First-principles data

Crystal & Space group & Functional & Remark & Total energy with respect to the pyrite-type structure [meV per atom] \\
\hline
NiP2 & Pnnm & SCAN & doubtful: it includes the strain energy of another functional's geometry & -10.36 \\